Crystal, System, Method, Remark, ΔE_B(In 3d) with respect to the pristine-film In average [eV]
a-InGaZnO₄ model prepared by cooling at 270 K/ps, "In atom (with a share of the trapped electrons; neighbours O at 2.05, 2.13, 2.26 and 2.32 Å; nearest metal In at 2.76 Å; 2.5 Å from the defect) at interstitial H (charge -1; as a hydroxyl; nearest metals In at 2.5 Å, In at 2.5 Å, In at 2.8 Å, Zn at 2.8 Å and In at 3.0 Å)", HSE06 ΔSCF on r2SCAN geometries, "not checked against measurements; a learned potential made the glass; metals trap two of the electrons, and in HSE06 such forms are almost never as stable as charge +1; without the cell's charged background, about 0.2 eV higher per unit of positive charge", -0.45